Computed values

## B1 rubidium chloride, under 3 GPa pressure
HSE06@PBE results
calculated energy band gap: 6.7 eV
lab value: RbCl (NaCl type, Fm-3m) at ambient pressure: band gap = 8.2 eV

## CuPt-ordered In0.5Ga0.5As, biaxial ε∥ = +3.6%, (0001) plane
PET-OMat-S (machine-learned potential) results
remark: without LO-TO splitting
highest-frequency Γ mode without LO–TO splitting: 226 cm⁻¹

## IrNi3Si4 in Pm
r²SCAN results
heat of formation: -0.5 eV/atom

## In3AlP2Sb2 in Amm2
GGA-PBE results
volume per atom: 30 Å3/atom